According to MACE-MPA-0 (machine-learned potential), the Zr-Pt-Ga compound ZrPtGa$_{2}$ (space group No. 62) has a G$_{VRH}$ of 65.42 GPa, an E$_{Hill}$ of 168.9 GPa, a Poisson's ratio (Voigt–Reuss–Hill average) of 0.291, a longitudinal wave velocity of the polycrystalline aggregate of 4.614 km s⁻¹, a polycrystalline transverse sound velocity of 2.505 km s⁻¹ and an elastic Debye temperature θ$_{D}$ of 323.9 K.

According to HSE06 hybrid DFT, the (110) surface of ScZrRuCo (space group F-43m) (11.2 Å film) has a theoretical band gap of 0.0 eV.

According to HSEsol, B2 PdAl (space group No. 221) (remark: doubtful) has a DOS within ~0.4 eV of E$_{F}$ of 0.283 states/eV per atom.

According to r²SCAN+SOC, the (100) surface plane of Ti-Ta compound TiTa$_{8}$ (space group No. 139) (9.8 Å film) has a vacuum work function of 3.8 eV.

At the PET-OMAD-S (machine-learned potential) level, ordered Hf$_{1.75}$Ti$_{0.25}$Ir (space group No. 74) (middle pair) (remark: doubtful: the cells may differ in a second way, such as a distortion that only some of them made, so their differences needn't come from the stated change) shows a pair association energy (negative favors association) of -0.059 eV.

At the DFT-LDA level, Cl substituting for I (3-fold site) in CsTlI4 (space group P21/c) (1 in 16) shows a substitutional energy of -0.4 eV.

At the HSE06 hybrid DFT level, Ti substituting for Nb (site 1 of 2) in niobium nickel antimonide Nb$_{3}$Ni$_{5}$Sb$_{5}$ (space group No. 1) (1 in 6) shows a substitutional energy of -0.3 eV.

According to DFT (PBEsol), the (010) surface plane of Pt-Ni-Cu compound PtNiCu$_{3}$ (space group No. 44) (7.0 Å film) has a vacuum work function of 5.0 eV.

At the r2SCAN meta-GGA level, a neutral missing Ti atom in strontium titanium oxide Sr$_{2}$Ti$_{2}$O$_{5}$ (space group No. 123) (36-atom cell, from the pure elements) shows a ΔE$_{f}$ of 3.3 eV.

At the PBEsol+DMFT level, the (10$\bar{1}$0) surface plane of Ta-Ir-Rh compound TaIrRh (space group No. 194) (3.8 Å film) shows a max. long-lived d moment (PM state) of 0.041 μ_B, a maximum instantaneous local moment of a d shell of 1.250 μ_B and a mass enhancement m*/m of 1.028.

According to PET-OMAD-S (machine-learned potential), a neutral Ca-on-Zn antisite in Ca-Mg-Zn compound CaMg$_{6}$Zn$_{6}$ (space group No. 191) (39-atom cell, from the pure elements) has a ΔE$_{f}$ of 1.3 eV.

At the r²SCAN+rVV10+SOC level, Co2ZrSi2 (space group I4/mmm) shows a DOS within ~0.4 eV of E$_{F}$ of 0.485 states/eV per atom.

At the r2SCAN meta-GGA level, Cu$_{10}$In$_{5}$B$_{5}$Se$_{18}$Br$_{2}$ (space group No. 1) (close pair) shows a unit-cell parameter a of 10.20 angstrom, a lattice parameter b of 10.47 angstrom, a c lattice constant of 10.31 angstrom and a minimum Br–Br separation of 3.438 angstrom.

According to DFT (PBEsol), P substituting for S (next to 3 Re) in Re$_{3}$SnS$_{4}$Te$_{4}$ (space group No. 160) (1 in 16) has a DOS within ~0.4 eV of E$_{F}$ of 0.417 states/eV per atom.

At the r2SCAN meta-GGA level, Au substituting for Co in Mo-Ru-Co-Al compound MoRuCoAl$_{9}$ (space group No. 146) (1 in 4) (remark: doubtful: the cells may differ in a second way, such as a distortion that only some of them made, so their differences needn't come from the stated change) shows a volume change per atom of 1.526 %.

According to r²SCAN+D3(BJ)+SOC, neutral interstitial Pt in platinum zinc arsenide Pt$_{5}$ZnAs (space group No. 123) (28-atom cell) has a DOS within ~0.4 eV of E$_{F}$ of 0.501 states/eV per atom.

At the optPBE-vdW level, K substituting for Sr (site 3 of 3) in strontium metasilicate (SrSiO$_{3}$) (space group No. 2) (1 in 6) (remark: doubtful: it includes the strain energy of another functional's geometry) shows a substitutional energy of 4.5 eV.

According to r2SCAN meta-GGA, In substituting for Au in Hf-Ir-Au compound Hf$_{4}$IrAu (space group No. 123) (11.1% In) has a DOS within ~0.4 eV of E$_{F}$ of 0.523 states/eV per atom.

According to DFT (PBEsol), the (101) surface plane of Mg-Ir-Au compound Mg$_{3}$IrAu$_{2}$ (space group No. 123) (15.0 Å film) has a DOS within ~0.2 eV of E$_{F}$ of 0.411 states/eV per atom.

According to rMS-RPBEl, the (10$\bar{1}$0) surface plane of Hf-Zr compound HfZr$_{2}$ (space group No. 191) (4.3 Å film) (remark: doubtful: it includes the strain energy of another functional's geometry) has a surface energy per unit area of 1.9 J m-2.

At the r2SCAN meta-GGA level, a neutral missing Ge atom (site 5 of 6) in tin germanide Sn$_{4}$Ge$_{3}$ (space group No. 1) (28-atom cell, Ge-rich) shows a ΔE$_{f}$ of 1.5 eV.

According to DFT (PBEsol), ordered Ta$_{0.75}$Nb$_{0.25}$Zn$_{3}$ (space group No. 187) has an average volume per atom of 15 Å³/atom.

At the DFT (PBEsol) level, the Ca-Ir-Pt-Sn compound Ca$_{2}$IrPtSn$_{4}$ (space group No. 38) shows an average volume per atom of 22 Å³/atom.

At the r2SCAN meta-GGA level, CaPdNi3B (space group P6/mmm) shows a DOS within ~0.4 eV of E$_{F}$ of 0.547 states/eV per atom.

At the HSEsol level, the (101) surface of Ta4CoP (space group P4/mcc) (3.8 Å film) (remark: doubtful: it includes the strain energy of another functional's geometry) shows a surface energy per unit area of 2.8 J m-2.

At the HSE06 hybrid DFT level, ZrCuGa (space group Pnma) shows a theoretical band gap of 0.0 eV.

At the r2SCAN meta-GGA level, a neutral P vacancy (site 1 of 2) in In4P3As (space group P-4m2) (32-atom cell) shows a mean outward displacement of first-shell atoms from the defect site of -0.205 angstrom and a largest atomic shift in the host crystal of 0.261 angstrom.

At the r2SCAN meta-GGA level, the barium cobalt germanide BaCoGe (space group No. 129) shows a magnetization M of 0.1 Bohr magnetons per atom.

According to r2SCAN meta-GGA, a Sc$_{3}$GeS$_{2}$(001) slab (space group No. 71) (22.3 Å film) has a surface energy per unit area of 1.1 J m-2.

According to r2SCAN meta-GGA, a B2 CaPd(110) slab (9.8 Å film) has a surface energy per unit area of 0.8 J m-2.

According to r2SCAN meta-GGA, a neutral missing Ti atom (site 1 of 2) in Ti-Zn-Bi compound Ti$_{6}$ZnBi (space group No. 187) (24-atom cell, from the pure elements) has a ΔE$_{f}$ of 1.4 eV.

According to r2SCAN meta-GGA, Nb substituting for Ta (site 1 of 3) in TaSe2 (space group P-6m2) (1 in 12) has a DOS within ~0.4 eV of E$_{F}$ of 0.645 states/eV per atom.